SnSi5Ge6 in Pmm2 / PBEsol / formation energy per atom: 0.05 eV atom⁻¹